Calculated properties

Task: estimate the HSE result for a nearest-neighbor V_B–Si_B pair in c-BN (charge +1, spin 3/2, about Cs symmetry, nucleus: B with 4 N at 1.53 to 1.58 Å, 3.09 Å from the atom with the most spin, mean of 2 alike) (remark: in a test radical the isotropic part was over 25% off the all-electron value).
Answer: boron-11 hyperfine tensor eigenvalue closest to zero -4.55 MHz, principal ¹¹B hyperfine coupling constant with the second-largest absolute value -7.33 MHz, ¹¹B principal hyperfine component A_zz (largest in magnitude) -8.07 MHz and part of the ¹¹B hyperfine constant a_iso due to core-electron spin polarization 0.64 MHz

Q: What does HSE give for a nearest-neighbor N_O–B_Si pair in hafnon (HfSiO4) (charge +3, spin 1/2, about C1 symmetry, nucleus: B with 4 O at 1.41 to 1.62 Å, part of the defect, 2.82 Å from the atom with the most spin) (remark: in a test radical the isotropic part was over 25% off the all-electron value)?
A: The boron-11 hyperfine tensor eigenvalue closest to zero is -0.44 MHz, the principal ¹¹B hyperfine coupling constant with the second-largest absolute value is -0.54 MHz, the ¹¹B principal hyperfine component A_zz (largest in magnitude) is 2.38 MHz and the part of the ¹¹B hyperfine constant a_iso due to core-electron spin polarization is -0.02 MHz.

Task: estimate the HSE result for a nearest-neighbor N_i–B_Al pair in w-AlN (charge 0, spin 1/2, about Cs symmetry, nucleus: B with 4 N at 1.51 to 1.64 Å, part of the defect, 1.51 Å from the atom with the most spin) (remark: in a test radical the isotropic part was over 25% off the all-electron value).
Answer: boron-11 hyperfine tensor eigenvalue closest to zero -13.4 MHz, principal ¹¹B hyperfine coupling constant with the second-largest absolute value -20.2 MHz, ¹¹B principal hyperfine component A_zz (largest in magnitude) -21.6 MHz and part of the ¹¹B hyperfine constant a_iso due to core-electron spin polarization 2.14 MHz